r2SCAN+rVV10 run on monoclinic PdGa₂Br₈ (space group C2/m, no. 12) finished: shear modulus = 5.6 GPa, Young's modulus = 14.4 GPa, Poisson ratio = 0.28, density = 4.31 g/cm³, hydrostatic bulk modulus = 10.0 GPa, universal anisotropy index = 1.5
r2SCAN run on rhombohedral Sr₂Ca₂Pt₃ (space group R3̄m, no. 166) finished: shear modulus = 23.4 GPa, Young's modulus = 60.6 GPa, Poisson ratio = 0.29, density = 7.70 g/cm³, hydrostatic bulk modulus = 48.5 GPa, universal anisotropy index = 0.35